Calculated properties

Q: What does r2SCAN give for Ir4TiY2Ge3 (No. 115)?
A: The elastic constant (C11) is 228 GPa, the elastic constant (C12) is 145 GPa, the elastic constant (C13) is 137 GPa, the elastic constant (C33) is 262 GPa, the elastic constant (C44) is 41.1 GPa and the elastic constant (C66) is 85.1 GPa.